[TASK on r2SCAN+rVV10 geometries] (111)-oriented polar orthorhombic Hf0.5Zr0.5O2 (space group Pca2_1) between short-circuited (0001)-oriented ruthenium electrodes, 6 cation planes thick, ordered alloy, hcp Ru strained to fit the film, abrupt single-domain model, polarization counted from cubic fluorite, with W in place of all the outermost cations and 1 O added for each outermost cation at its top interface, polarized toward the top interface (remark: not checked against measurements; the film became distorted at an interface): out-of-plane electric field in the film (negative when opposite to the polarization) = -2.8 MV/cm
[r2SCAN+rVV10] a shorted capacitor of polar (Pca21) HfO2 (001) between VO2-ended SrVO3(001) electrodes, 8 cation planes thick, cubic perovskite SrVO3 strained to fit the film, abrupt single-domain model, polarization counted from cubic fluorite (remark: not checked against measurements; the electrode is strained by up to 7.2%; an electrode reconstructed; sensitive to spin): out-of-plane electric field in the film (negative when opposite to the polarization) = 3.5 MV/cm
[r2SCAN+rVV10] tetragonal (P4mm) BaTiO3(001) sandwiched between short-circuited Pd(001) electrodes, 17 cation planes thick, ending in BaO, fcc Pd strained to fit the film, abrupt single-domain model (remark: not checked against measurements): out-of-plane electric field in the film (negative when opposite to the polarization) = -0.9 MV/cm
[PBEsol on r2SCAN+rVV10 geometries] shorted AlN thin-film capacitor (wurtzite structure, (0001) orientation) with ZrB2(0001) electrodes terminated by boron, idealized single-domain stack with sharp interfaces, film of 8 cation planes, its in-plane lattice imposed on ZrB2 (AlB2 prototype) (remark: not checked against measurements): out-of-plane electric field in the film (negative when opposite to the polarization) = 7.6 MV/cm